r2SCAN meta-GGA predicts that Ti2TaW2N5 (P3m1, #156) has a cell volume per atom of 10 Å3/atom.

PET-OMat-S+D3(BJ) (machine-learned potential) predicts that ordered AlP0.5As0.5 (R3m, #160) has a cell volume per atom of 21 Å3/atom.

r2SCAN+D3(BJ) predicts that Hf2TiS2Se4 (P3m1, #156) (-4.5% biaxial strain in (0001), no Poisson relaxation) has a lowest zone-center optical phonon frequency (negative if imaginary) of 23.57 cm-1.

HSE06 hybrid DFT predicts that ScNb2Si (P4/mmm, #123) (at the lattice parameters of ScNb2Al) has a DOS within ~0.2 eV of E_F of 0.643 states/eV per atom.

r2SCAN meta-GGA predicts that W2TiSiC4 (P3m1, #156) (ε_biax = +1% in the (0001) plane) (remark: without LO-TO splitting) has an ω_max(Γ) of 705 cm-1.

r2SCAN0 gives NaLi3ZrSe4 (P-43m) a theoretical bandgap energy of 4.6 eV.

DFT (PBEsol) predicts that GaAl2As2Sb (I-4m2, #119) (remark: doubtful) has a static relative permittivity of 14.

HSE06 hybrid DFT predicts that Ta4Au (Fmmm, #69) (ε_biax = -1% in the (010) plane) has a cell volume per atom of 18 Å3/atom.

r2SCAN meta-GGA predicts that α-rhombohedral B (+2.4% biaxial strain in (0001), no Poisson relaxation) has a lowest zone-center optical phonon frequency (negative if imaginary) of 478.2 cm-1, a relative permittivity ε_r (electronic contribution, averaged over directions) of 8.971, a polarization-averaged long-wavelength refractive index of 2.995 and a linear birefringence (e-ray index minus o-ray index) of -0.437. As measured, unstrained B (beta-rhombohedral, R-3m) has an electronic permittivity of 8.4 (polycrystal, short-wavelength side of the 21 um absorption band). As measured, unstrained B (phase not stated) has a refractive index of 3.38 (polycrystal, at 650 nm, about 1000 ppm impurities, mainly carbon).

r2SCAN meta-GGA gives LaNiMnGe2 (F222, #22) a net magnetic moment μ of 0.8 μ_B/atom.

PET-OMat-S (machine-learned potential) predicts that ordered Mg0.6Zn0.2Cd0.2 (Imm2, #44) (under 1.5 GPa) (remark: without LO-TO splitting) has an ω_max(Γ) of 282 cm-1.

BLYP gives Ba2Zn3 (Immm, #71) (at the lattice parameters of Ca2Zn3) a DOS within ~0.2 eV of E_F of 0.554 states/eV per atom.

DFT (PBEsol) gives Ga4NP2As (Pmm2, #25) a ΔH_f of -0.3 eV atom⁻¹.

DFT (PBEsol) gives TaSi2 (Fddd) (+6.75% shear strain between [100] and [001]) a DOS within ~0.2 eV of E_F of 0.328 states/eV per atom, a strain energy E_s of 27.88 meV/atom and a shear stress of 9.034 GPa.

r2SCAN meta-GGA gives HfTaNbC3 (Imm2, #44) (uniaxially strained by -1% along [100]) a DOS within ~0.2 eV of E_F of 0.283 states/eV per atom, a strain energy E_s of 1.882 meV/atom and a σ (uniaxial, tension positive) of -5.215 GPa.

HSE06 hybrid DFT gives NbNiPt (C2/c) (+4.5% biaxial strain in the (001) plane) a theoretical bandgap energy of 0.0 eV.